DFT results

| Crystal | Functional | Distance to the nearest W atom (at its lowest site) [Å] | Height above the clean surface's outermost atom (at its lowest site) [Å] | Bader charge (at its lowest site) [e] | Magnitude of its Hirshfeld spin moment (at its lowest site) [μB] |
|---|---|---|---|---|---|
| single O adatom on the bare W termination of WC(0001) | r²SCAN+rVV10 | 2.05 | 1.21 | -1.15 | 0.00 |